Calculated properties

[GAM] Mg6YAg4 (No. 187), neutral missing Mg atom (v_Mg) (13-fold site), relative to the pure elements, supercell of 33 atoms (remark: doubtful: it includes the strain energy of another functional's geometry): formation energy = 0.9 eV
[vdW-DF-cx] GeSi11 (No. 21), neutral missing Si atom (v_Si) (site 1 of 5), in the germanium-rich limit, using a cell of 24 atoms (remark: doubtful: it includes the strain energy of another functional's geometry): formation energy = 3.4 eV
[r2SCAN meta-GGA] Sr3Mg9Zn2 (Immm), neutral Mg-on-Zn antisite, 42-atom cell, from the pure elements: formation energy = 0.3 eV
[HSE06+D3(BJ)] TaW3S3Se5 (Pm), neutral W vacancy (next to 1 S and 5 Se), 24-atom cell, from the pure elements (remark: doubtful: it includes the strain energy of another functional's geometry): formation energy = 5.6 eV
[r²SCAN-L] TiMoB4 (No. 191), neutral missing Mo atom (v_Mo), relative to the pure elements, supercell of 24 atoms: formation energy = 0.5 eV
[DFT (PBEsol)] SrCuBiSe3 (No. 2), neutral Bi antisite on the Sr site (Bi_Sr), relative to the pure elements, supercell of 36 atoms: formation energy = 4.1 eV
[DFT (PBEsol)] Cu4ZnAl3 (No. 51), neutral missing Zn atom (v_Zn), relative to the pure elements, supercell of 32 atoms: formation energy = 1.0 eV
[HSE06 hybrid DFT] Ba3Ti2MnO9 (No. 164), neutral Ti antisite on the Ba site (Ti_Ba) (site 1 of 2), relative to the pure elements, supercell of 45 atoms (remark: doubtful: it includes the strain energy of another functional's geometry): formation energy = 3.6 eV